Co₅B₂P (Fmmm), Fe_Co (4-fold site), 1 out of 20
functional: DFT-r2SCAN
ΔE_sub: 0.2 eV

IrYSi(010) (Pnma), 6.3 Å thick film
functional: DFT-HSE06
density of states N(E) averaged over approximately EF ± 0.2 eV: 0.427 states/eV per atom

Tl₂O₂ClBr (Pmm2), free-standing 2D crystal, number of layers: 2
functional: PBEsol+D3
calculated minimum direct energy gap: 0.902 eV

ZrTh₃N₄I₄ (I4mm)
functional: SevenNet-l3i5+D3(BJ) (machine-learned potential)
bulk elastic modulus: 35 GPa

Sn₂AuPd₉ (P4/mmm)
functional: r²SCAN+D3(BJ)-ATM
density of states N(E) averaged over approximately EF ± 0.4 eV: 0.720 states/eV per atom

MgCd2HgTe4 (P3m1)
functional: DFT-PBEsol
elastic modulus C13: 26.80 GPa
elastic modulus C33: 66.37 GPa
elastic modulus C44: 10.66 GPa
VRH Poisson's ratio: 0.354
longitudinal sound speed in the polycrystalline material: 3.123 km/s
polycrystalline shear wave velocity: 1.485 km/s

Ga₂V (Fddd)
functional: DFT-r2SCAN
lattice constant a: 5.139 angstrom
b lattice parameter: 8.950 angstrom
cell length c: 17.69 angstrom
volumetric mass density: 6.216 g/cc
mean nearest-neighbor separation: 2.598 angstrom
average distance from Ga to its 8 nearest neighbors: 2.725 angstrom

Ga₂SeS (R3m), free-standing 2D crystal, layer count 1
functional: vdW-DF-C09
remark: doubtful
conduction band minimum below the vacuum level: 3.6 eV

Pt5Se6Te4 (P-3m1)
functional: DFT (LDA)
density of states N(E) averaged over approximately EF ± 0.4 eV: 0.362 states/eV per atom

AlGa₂In₃N₆ (R3), Pb_Ga (site 1 of 2), 1 out of 4
functional: DFT-r2SCAN
total spin moment ms of the cell: 0.906 Bohr magnetons
largest local spin magnetic moment μ_spin: 0.194 Bohr magnetons

PdLaP(11-20) (P6₃/mmc), 4.2 Å thick film
functional: r²SCAN+SOC
conduction band minimum below the vacuum level: 3.0 eV

Lu2O3 (R-3c), (10-11) surface, 9.2 Å film
functional: DFT-HSE06
conduction band minimum below the vacuum level: 1.9 eV
experiment: Lu2O3 (Ia-3): electron affinity = 2 eV